In the lab, unstrained MgSe (zincblende, F-43m) shows a band gap of 4.0 eV. When wurtzite MgSe in P63mc (-2.4% biaxial strain in the (10-10) plane) is calculated with GW (G₀W₀@r2SCAN), the calculated direct gap Eg,dir is 4.503 eV.
When orthorhombic Cs2CuAuO4 in Amm2 is calculated with DD-r2SCANH, the calculated direct gap Eg,dir is 4.371 eV.
When rhombohedral SrLa2SnO6 in R3 (P = 4 GPa) is calculated with HSE06, the calculated direct gap Eg,dir is 5.669 eV.
We ran vdW-DF2 on Cs2PtF6 in Fm-3m and found that its calculated direct gap Eg,dir is 2.450 eV.